- Pd3P2S8 (space group P-3m1), two-dimensional (2D) nanosheet, thickness of 3 layers: vdW-DF computed min. direct gap 1.668 eV